{"formula": "aqueous [Pb(CH2N5)(OH)(H2O)3]", "case": "roughly square pyramidal, singlet, ligand bound by 1 ring N; ligand, in any protonation state: 5-aminotetrazolate", "xc": "B3LYP-D4/C-PCM with 12 explicit outer waters", "mean coordination bond length ⟨Pb–N(ring)⟩ [angstrom]": 2.600, "mean Pb–O(hydroxo) distance [angstrom]": 2.259, "average Pb–O distance to the coordinated water molecules [angstrom]": 2.730, "number of hydrogen bonds donated to outer-sphere water molecules": 6, "hydrogen-bond number NHB (donor: outer waters, acceptor: solute)": 8}